We ran HSE06 on r2SCAN+rVV10 geometries on multilayer MoSe2 (N = 4) in the AbA–CaC–AbA–BaB stacking arrangement (sites labeled bottom to top, uppercase for anions and lowercase for cations) (remark: not checked against measurements) and found that its layer 1 contribution to the CBM (layers counted from the bottom) is 13 %, its layer 2 contribution to the CBM (layers counted from the bottom) is 40 %, its layer 3 contribution to the CBM (layers counted from the bottom) is 34 % and its layer 4 contribution to the CBM (layers counted from the bottom) is 14 %.

When 4-layer WSe2 with AbA CaC AcA CaC stacking (sites labeled bottom to top, uppercase for anions and lowercase for cations) is calculated with rev-vdW-DF2 with spin-orbit coupling (remark: not checked against measurements), the layer 1 contribution to the CBM (layers counted from the bottom) is 16 %, the layer 2 contribution to the CBM (layers counted from the bottom) is 46 %, the layer 3 contribution to the CBM (layers counted from the bottom) is 23 % and the layer 4 contribution to the CBM (layers counted from the bottom) is 15 %.

When a 4-layer stack of BN in Ab Bc Ca Ab stacking (sites labeled bottom to top, uppercase for anions and lowercase for cations) is calculated with rev-vdW-DF2 with spin-orbit coupling (remark: not checked against measurements), the layer 1 contribution to the CBM (layers counted from the bottom) is 4 %, the layer 2 contribution to the CBM (layers counted from the bottom) is 19 %, the layer 3 contribution to the CBM (layers counted from the bottom) is 41 % and the layer 4 contribution to the CBM (layers counted from the bottom) is 36 %.

When an AbA BcB CaC AbA homostructure of 4 MoS2 monolayers (sites labeled bottom to top, uppercase for anions and lowercase for cations) is calculated with HSE06 on r2SCAN+rVV10 geometries (remark: not checked against measurements), the layer 1 contribution to the CBM (layers counted from the bottom) is 100 %, the layer 2 contribution to the CBM (layers counted from the bottom) is 0.00 %, the layer 3 contribution to the CBM (layers counted from the bottom) is 0.00 % and the layer 4 contribution to the CBM (layers counted from the bottom) is 0.00 %.

When a 4-layer stack of WS2 in AbA BcB AbA BaB stacking (sites lettered from the bottom, anions in capitals) is calculated with rev-vdW-DF2 with spin-orbit coupling (remark: not checked against measurements), the layer 1 contribution to the CBM (layers counted from the bottom) is 17 %, the layer 2 contribution to the CBM (layers counted from the bottom) is 29 %, the layer 3 contribution to the CBM (layers counted from the bottom) is 45 % and the layer 4 contribution to the CBM (layers counted from the bottom) is 10 %.